Crystal & Space group & Theory & Result \\
\hline
Co4Pt5Zn & P4/mmm & MACE-MPA-0 (machine-learned potential) & elastic stiffness coefficient c$_{44}$ 117.1 GPa; Poisson's ratio (Hill) 0.312 \\
intermetallic HfMo$_2$Ga$_2$ & P4/mbm & PET-MAD-S 1.6 (machine-learned potential) & elastic stiffness coefficient c$_{44}$ 120.2 GPa; Poisson's ratio (Hill) 0.232; v$_L$ (polycrystal) 5.427 km s⁻¹; transverse elastic wave velocity in the polycrystal 3.205 km s⁻¹; Debye temperature from elastic wave velocities 417.7 K \\
mercury tin sulfide (HgSnS) & P3m1 & PET-OMAD-S (machine-learned potential) & elastic stiffness coefficient c$_{44}$ 14.52 GPa; Poisson's ratio (Hill) 0.367; v$_L$ (polycrystal) 2.420 km s⁻¹; transverse elastic wave velocity in the polycrystal 1.108 km s⁻¹; Debye temperature from elastic wave velocities 127.9 K \\
InBP$_2$ & P3m1 & PET-OMat-S (machine-learned potential) & elastic stiffness coefficient c$_{44}$ 50.85 GPa; Poisson's ratio (Hill) 0.270; hardness (Vickers, empirical estimate) 6.880 GPa; v$_L$ (polycrystal) 5.795 km s⁻¹; transverse elastic wave velocity in the polycrystal 3.255 km s⁻¹; Debye temperature from elastic wave velocities 410.7 K \\